compound  symmetry  case  method  remark  result
Br4Cl4Li3Mn2Na  Pm  -  GGA-PBEsol  -  polycrystalline longitudinal sound velocity 3.454 km s⁻¹; speed of sound (shear waves, polycrystal) 1.986 km s⁻¹; Debye temperature derived from elastic moduli 233.8 K
Nb2S8SnTi  C2  2D slab, 2 layers  HSE06+D3(BJ)  doubtful  CBM depth below vacuum 5.56 eV
In2MnS6Zr2  C2/m  -  SevenNet-0 (machine-learned potential)  not the ground state; without LO-TO splitting  highest optical phonon frequency at Γ 287 cm^-1
BiCaI6K  P312  -  PET-OMAD-S (machine-learned potential)  -  ΔHf -1.22 eV atom⁻¹
Ta5CN4  P-6m2  -  N12  -  average DOS within approximately ±0.4 eV of the Fermi level 0.304 states/eV per atom; Voigt–Reuss–Hill shear modulus 244.7 GPa; polycrystalline Young's modulus (Hill) 598.2 GPa; elastic stiffness coefficient c11 669.3 GPa; elastic stiffness coefficient c12 217.5 GPa; elastic stiffness coefficient c13 149.0 GPa
AgLaPdSn2  P4/nmm  -  HISS  -  calculated band gap 0.00 eV
Cl4Th(101)  I4_1/a  11.5 Å film  OFR2  -  CBM depth below vacuum 4.15 eV
AgAlS2  P3m1  Ti substituting for Ag, 1 in 9  PBEsol+DMFT  -  maximum long-time d-shell magnetic moment in the paramagnetic phase 2.676 μ_B; largest unscreened (instantaneous) d-shell local moment 2.800 μ_B
GeIr2LaP  P4/nmm  -  GGA-PBEsol  -  elastic stiffness coefficient c33 272.4 GPa; elastic stiffness coefficient c44 94.24 GPa; ν (Hill average) 0.321; polycrystalline longitudinal sound velocity 4.847 km s⁻¹; speed of sound (shear waves, polycrystal) 2.489 km s⁻¹; Debye temperature derived from elastic moduli 320.9 K
Mg7Sn  I4/mmm  -  GGA-PBEsol  -  average DOS within approximately ±0.4 eV of the Fermi level 0.393 states/eV per atom
Ni4P2Sr(001)  P4_2/mnm  7.0 Å film  GGA-PBEsol  -  surface formation energy 1.61 J/m²
Sr3Al2Sn2  Immm  (100) surface, 11.1 Å film  r²SCAN  -  E_vac − EF 3.58 eV